* CrMgO$_4$V (space group Imma), neutral Mg vacancy defect, periodic cell with 28 atoms: DFT-PBEsol average nearest-neighbor outward relaxation at the defect site 0.080 angstrom, maximum host-atom displacement 0.089 angstrom
* AuCrO$_2$ (space group C2/m), neutral Cr antisite on the Au site, periodic cell with 32 atoms: DFT (LDA) average nearest-neighbor outward relaxation at the defect site -0.093 angstrom, maximum host-atom displacement 0.095 angstrom
* AsInMo$_6$ (space group Pm$\bar{3}$), neutral As vacancy defect, periodic cell with 32 atoms: DFT-PBE average nearest-neighbor outward relaxation at the defect site -0.063 angstrom, maximum host-atom displacement 0.068 angstrom
* Pt$_2$Si$_3$ (space group P6$_3$/mmc), neutral Pt vacancy defect, periodic cell with 30 atoms: DFT-PBEsol average nearest-neighbor outward relaxation at the defect site -0.133 angstrom, maximum host-atom displacement 0.599 angstrom
* NbSi$_4$Ti (space group Amm2), neutral Ti vacancy defect, periodic cell with 30 atoms: DFT-PBEsol average nearest-neighbor outward relaxation at the defect site -0.105 angstrom, maximum host-atom displacement 0.178 angstrom
* ordered Zr$_{0.5}$Ti$_{0.5}$O$_2$ (space group I$\bar{4}$m2), neutral Zr vacancy defect, periodic cell with 30 atoms: DFT-PBE average nearest-neighbor outward relaxation at the defect site 0.173 angstrom, maximum host-atom displacement 0.461 angstrom
* HfTaNbC3 (space group I4mm), neutral Hf-on-Nb antisite, 30-atom cell: DFT-PBE average nearest-neighbor outward relaxation at the defect site 0.020 angstrom, maximum host-atom displacement 0.024 angstrom
* Be$_2$CdO$_4$Zn (space group Pm), neutral Zn antisite on the Cd site, periodic cell with 32 atoms: DFT-PBEsol average nearest-neighbor outward relaxation at the defect site -0.161 angstrom, maximum host-atom displacement 0.204 angstrom